First-principles data

With PBEsol, we obtain for the Ag-doped (112̄1)[11̄00] symmetric tilt grain boundary in hcp Ru (1.19 solute atoms per nm²) (remark: the same calculation in r2SCAN missed its lab check) a most negative segregation energy among the sites, from the most stable site in bulk Ru (negative = attractive) of -0.47 eV.